Simulation summary

r2SCAN meta-GGA run on K2OsN3O5Cl3 (#11) finished: mean Bader basin volume V_Bader of K = 21.1 Å³, mean Bader basin volume V_Bader of Os = 13.2 Å³, mean Bader basin volume V_Bader of N = 8.7 Å³, mean Bader basin volume V_Bader of Cl = 32.3 Å³, mean Bader basin volume V_Bader of O = 16.3 Å³
r2SCAN+U run on Li4Mn3VP4O16 (#6) finished: V/N = 10.7 Å^3/atom